VP2O7 [C2/c] was studied in r2SCAN+U, where its calculated bandgap energy equals 2.59 eV.
CaMg15B144N16 [R3m] was studied in DFT (r2SCAN), where its cell volume per atom equals 7.9 Å3/atom.
Within DFT (r2SCAN), SrGaP [Pnma] is found to have a magnetization M of 0.00 μ_B/atom.
CaCl2-type platinum(IV) oxide was studied in r2SCAN+rVV10, where its magnetization M equals 0.00 μ_B/atom.
Within r2SCAN+rVV10, a CoCd12As23(1 0 0) slab [P1] (remark: may be polar) is found to have a specific surface energy of 0.61 J/m².
Ta2Cr3Si [P63/mmc] was studied in optB88-vdW, where its cell volume per atom equals 13.7 Å3/atom.
Within DFT (r2SCAN), SrMg2Rh [Cmcm] is found to have a bulk modulus of 41 GPa.
The (111) surface of Zr2Co21B6 [Fm-3m] was studied in DFT (r2SCAN), where its specific surface energy equals 2.42 J/m².
Within DFT (r2SCAN), lanthanum monosilicide (LaSi) [Cmcm] is found to have a magnetization M of 0.00 μ_B/atom.
Within DFT (r2SCAN), Zr4BN3 [Cmcm] is found to have a shear modulus of elasticity of 148 GPa and an E-modulus of 368 GPa.
Within DFT (r2SCAN), the (100) surface of Ho2SnTe [I41/amd] is found to have a specific surface energy of 0.61 J/m².
Ag2BeSiO4 [I-4] was studied in hybrid DFT (HSE06), where its calculated minimum vertical gap between the valence and conduction bands equals 3.08 eV and its calculated band gap with SOC equals 2.61 eV.
an YNiGe2(1 1 0) slab [Cmcm] (slab: large) was studied in DFT (r2SCAN), where its H adsorption energy (r2SCAN) equals -0.374 eV.
Within DFT (r2SCAN), a ZnGa10O16(10-11) slab [R3m] (remark: may be polar) is found to have a specific surface energy of 1.33 J/m².
Hf2SnN MAX phase (element: Sn) was studied in r2SCAN, calibrated, where its ¹¹⁹Sn isomer shift equals 1.93 mm/s.
Sr2NiTaO6 [I4/m] was studied in DFT (r2SCAN), where its shear modulus of elasticity equals 72 GPa and its E-modulus equals 190 GPa.